Calculated properties

Within B3LYP-D4/C-PCM with 12 explicit outer waters, aqueous-phase [Pd(C2HO4)(H2O)3]+ (square planar, singlet, ligand bound by 1 carboxyl O, protonated at carboxyl O; ligand, in any protonation state: oxalate) is found to have an average Pd–O(carboxyl) bond length of 1.994 Å, a mean bond length ⟨Pd–Ow⟩ of 2.047 Å, a no. of H-bonds donated to outer H₂O of 6 and a number of solute–outer water hydrogen bonds with the solute as acceptor of 3.